DFT results

ZrAu2Zn8 (Immm)
functional: r2SCAN
EFG tensor eigenvalue Vzz for Zr: -4.83 ×10²¹ V/m²
asymmetry parameter of the electric field gradient at Zr: 0.42
Zr quadrupolar coupling constant CQ (absolute value): 20.6 MHz
highest nuclear quadrupole resonance frequency of zirconium: 5.97 MHz

Pd2AgSb (Fm-3m)
functional: r2SCAN
number of electrons in occupied 4d states per Pd atom: 9.4
barycentre of the filled part of the Pd 4d band referenced to the Fermi energy: -2.94 eV
number of electrons in occupied 4d states per Ag atom: 9.8
barycentre of the filled part of the Ag 4d band referenced to the Fermi energy: -4.74 eV
number of electrons in occupied 5s states per Sb atom: 1.7
barycentre of the filled part of the Sb 5s band referenced to the Fermi energy: -9.81 eV

Ca2Hf7O16 (R-3)
functional: r2SCAN
number of electrons in occupied 5d states per Hf atom: 1.7
centroid of the occupied Hf 5d PDOS (E_VBM = 0): -3.32 eV
number of electrons in occupied 2p states per O atom: 5.0
centroid of the occupied O 2p PDOS (E_VBM = 0): -2.24 eV

Zr2CuC (Cmcm)
functional: r2SCAN
formation enthalpy: -0.57 eV per atom

La2AlVO6 (P21/c)
functional: r2SCAN+U
splitting between the top valence band and the next same-spin band: 0.00 eV

Mn3Rh4Sn (I4/mmm)
functional: r2SCAN
interband ε2 at 3 eV: 12
interband ε2 at 5 eV: 9.3

Zr4SnSi (P4/mcc)
functional: r2SCAN
average volume per atom: 21.2 Å³ per atom

Cs2LiAlBr6 (Fm-3m)
functional: r2SCAN+rVV10
formation energy relative to the convex hull: 31 meV/atom
cohesive energy: 3.29 eV per atom
density ρ: 4.37 g/cm³

LaYH2I4 (P-6m2)
functional: r2SCAN+rVV10
ab-plane effective electron mass: 1.8 m_e
electron m* (∥ c): 3.8 m_e

Ga5Sn (Cmmm)
functional: r2SCAN
optical absorption per unit volume of a small spherical particle in water between 400 and 700 nm: 2.6 μm²/μm³
optical absorption per unit volume of a small spherical particle in water between 700 and 1350 nm: 0.95 μm²/μm³

La2Co2GaC (Immm)
functional: r2SCAN
number of electrons in occupied 5d states per La atom: 2.1
barycentre of the filled part of the La 5d band referenced to the Fermi energy: -2.44 eV
number of electrons in occupied 4f states per La atom: 0.2
barycentre of the filled part of the La 4f band referenced to the Fermi energy: -1.85 eV
number of electrons in occupied 3d states per Co atom: 7.8
barycentre of the filled part of the Co 3d band referenced to the Fermi energy: -2.11 eV

RhPt2Al4 (R-3m)
functional: r2SCAN
optical reflectivity R at 450 nm: 47 %
optical reflectivity R at 550 nm: 60 %
optical reflectivity R at 633 nm: 58 %
optical reflectivity R at 650 nm: 57 %

Na3LiPa2S6 (C2/m)
functional: HSE06
calculated band gap: 2.17 eV

TlWH2Cl8 (P-1)
functional: r2SCAN+U+rVV10
electron band mass: 2.00 m_e

LiYCdCl6 (P-31c)
functional: r2SCAN+rVV10
average Bader charge of Li: 0.93 e
average Bader charge of Y: 2.19 e
average Bader charge of Cd: 1.22 e
average Bader charge of Cl: -0.72 e

Y3Ga4Al7 (C2/m)
functional: r2SCAN
unscreened intraband plasma energy: 3.74 eV
smallest principal value of unscreened ħω_p: 3.44 eV
position of the lowest plasmon resonance: 14.67 eV
plasmonic FOM (−Re ε/Im ε) at 633 nm: 0.14
solar absorptance of an opaque sample: 33 %
fraction of daylight transmitted by a 10-nm-thick film: 14 %